Formula & Symmetry & Method & Result \\
\hline
Tl$_{2}$Cd(CO$_{3}$)$_{2}$ & R$\bar{3}$m & r²SCAN+rVV10 & hole mass (in the ab plane) 1.9 m_e; hole mass (along c) 44 m_e \\
BaBi$_{2}$F$_{12}$ & P1 & r²SCAN+rVV10 & hole mass (at 12° from b) 12 m_e; hole mass (at 25° from the normal to the bc plane) 25 m_e \\
K$_{2}$MnBr$_{4}$ & P2$_{1}$/m & r²SCAN+U+rVV10 & hole mass (along b) 1.3 m_e; hole mass (normal to the bc plane) 19 m_e; hole mass (along c) 22 m_e \\
LiNbAs2O7 & P1 & r2SCAN & hole mass (at 6° from [011]) 1.7 m_e; hole mass (at 9° from [01−1]) 2.3 m_e; hole mass (at 8° from the normal to the bc plane) 7.9 m_e \\
Cu$_{4}$GeS$_{4}$ & P2$_{1}$/c & r2SCAN & hole mass (along [10−1]) 0.52 m_e; hole mass (along b) 1.7 m_e; hole mass (along [101]) 2.0 m_e \\
Rb$_{3}$AcSb$_{2}$O$_{6}$ & P$\bar{3}$m1 & r2SCAN & hole mass (in the ab plane) 1.9 m_e; hole mass (along c) 1.5 m_e \\
CsTbP$_{4}$O$_{12}$ & P2$_{1}$ & r2SCAN & hole mass (along b) 6.2 m_e; hole mass (at 4° from a) 18 m_e \\
SnTeS$_{4}$ & C2/m & r²SCAN+rVV10 & hole mass (along b) 0.41 m_e; hole mass (at 4° from c) 0.90 m_e; hole mass (at 4° from the normal to the bc plane) 1.2 m_e \\
Cs$_{2}$CrPu$_{3}$O$_{12}$ & R$\bar{3}$m & r2SCAN & hole mass (in the ab plane) 6.2 m_e; hole mass (along c) 2.0 m_e \\
Sr3CaU2N6 & C2/m & r2SCAN & hole mass (along b) 29 m_e \\
KNiIrF$_{6}$ & Imma & r²SCAN+U & hole mass (along a) 2.2 m_e \\
V$_{2}$O$_{3}$F & Cmcm & r²SCAN+U & hole mass (along a) 6.0 m_e; hole mass (along b) 11 m_e; hole mass (along c) 17 m_e \\